First-principles data

We ran r2SCAN meta-GGA on Ti4AlGeN2 [P-6m2] and found that its calculated band gap is 0.00 eV.
We ran HSE06 hybrid DFT on ScGaO3 [C2/c] and found that its V/N is 11.8 Å³/atom.
When Fe4Co3Ni9 [P-4m2] is calculated with EAM (force field), the incompressibility is 160 GPa.
We ran r2SCAN+SOC on Y_Mg⁰ in MgY3Zn4 [R-3m] (simulation box of 32 atoms) and found that its D(E) averaged from about 0.4 eV below to about 0.4 eV above EF is 0.620 states/eV per atom.
When the (100) surface of TiTaMo4 [Cmmm] (8.9 Å film) is calculated with r2SCAN meta-GGA, the mean nearest-neighbour distance is 2.651 angstrom, the slab thickness between the outermost nuclei is 6.611 angstrom and the shortest interatomic contact is 2.599 angstrom.
When Zr2PtSi2(100) [Immm] (thickness t = 7.6 Å) is calculated with HSE06 hybrid DFT (remark: doubtful: it includes the strain energy of another functional's geometry), the surface energy is 2.39 J m-2.
We ran r2SCAN meta-GGA on Rh_Fe in RbFe2Te3 [C2221] (1/8 substitution) (remark: doubtful: the cells may differ in a second way, such as a distortion that only some of them made, so their differences needn't come from the stated change) and found that its D(E) averaged from about 0.4 eV below to about 0.4 eV above EF is 0.403 states/eV per atom.
When Ag substituting for Mo in scheelite-type SrMoO4 [I41/a] (1 in 4) is calculated with HSE12, the calculated HOMO-LUMO gap is 2.109 eV, the cell spin magnetic moment is 3 Bohr magnetons and the maximum local spin moment is 0.737 Bohr magnetons.
We ran r2SCAN meta-GGA on Sc3BiS6 [P21/m] and found that its lattice parameter along the a axis is 10.76 angstrom, its lattice constant b is 3.817 angstrom, its cell length c is 10.89 angstrom, its ρ_calc is 4.229 g/cm³, its mean nearest-neighbour distance is 2.607 angstrom and its ∠(a, c) of the conventional cell is 109.6 deg.
When Au_Ni (site 3 of 3) in CoPt2Ni [Cm] (1/12 substitution) is calculated with r2SCAN meta-GGA, the D(E) averaged from about 0.4 eV below to about 0.4 eV above EF is 0.864 states/eV per atom, the near-EF spin polarization is -60.28 %, the cell spin magnetic moment is 44.36 Bohr magnetons and the maximum local spin moment is 2.224 Bohr magnetons.
When a 2D sheet of SnPt2Se6 [P-31m] (1-layer-thick film) is calculated with HSEsol, the calculated direct band gap is 2.454 eV and the harmonic mean of the directional hole effective masses is 0.511 m₀.
We ran r2SCAN meta-GGA on Ga_Al in AgAlSiS4 [I-4] (1/5 substitution) and found that its lattice parameter along the a axis is 5.721 angstrom, its cell length c is 9.430 angstrom, its ⟨d⟩ from the doped site to its 4 NNs is 2.291 angstrom and its atomic volume change ΔΩ/Ω0 is 0.041 %.
When Cu2Al2S2TeSe [Pm] is calculated with MGGAC, the calculated band gap is 0.81 eV.
We ran vdW-DF-C09 on hafnium silicate(110) [I41/amd] (thickness t = 4.6 Å) and found that its electron affinity χ is 3.83 eV.
We ran DFT (PBEsol) on ScCuIn(11-20) [P63/mmc] (thickness t = 6.7 Å) (remark: doubtful) and found that its D(E) averaged from about 0.2 eV below to about 0.2 eV above EF is 0.941 states/eV per atom.
We ran HSE06 hybrid DFT on LaFeSi2(001) [Cmcm] (thickness t = 4.0 Å) (remark: doubtful) and found that its workfunction is 3.54 eV.
When Mn3Ni [P63/mmc] is calculated with MEAM (force field), the V/N is 12.1 Å³/atom.
When LaNi2PN [Cmcm] is calculated with MACE-MPA-0 (machine-learned potential), the Voigt–Reuss–Hill shear modulus is 61.80 GPa, the E_VRH is 159.9 GPa, the highest Gamma-point phonon wavenumber of the calculated cell is 404.3 cm^-1, the Voigt-Reuss-Hill Poisson ratio ν_VRH is 0.293, the longitudinal wave velocity of the polycrystalline aggregate is 5.361 km s⁻¹ and the aggregate shear-wave velocity VS is 2.899 km s⁻¹.
When ordered MgSe0.5Te0.5(110) [I-42d] (thickness t = 17.5 Å) is calculated with optB86b-vdW, the E_vac − E_VBM is 6.03 eV.
We ran r2SCAN+rVV10 on a (010) film of TiSi (about 8 Å thick, with Hf for the outermost Ti) and found that its D(E) averaged from about 0.2 eV below to about 0.2 eV above EF is 0.640 states/eV per atom.
We ran HSEsol+SOC on NbWS4 [R3m] and found that its D(E) averaged from about 0.4 eV below to about 0.4 eV above EF is 0.302 states/eV per atom.
When SrMgAgAl2(010) [Imm2] (thickness t = 9.0 Å) is calculated with PET-OMat-S (machine-learned potential), the surface energy is 0.73 J m-2.
We ran DFT-LDA on GaAlS3 [Cmc21] and found that its harmonic mean of the directional hole effective masses is 1.341 m₀.
We ran DFT-LDA on a neutral Ta interstitial in Sr2TaNbO6 [P4/mmm] (30-atom cell, from the pure elements) (remark: doubtful: it includes the strain energy of another functional's geometry) and found that its formation energy E_f is 6.63 eV.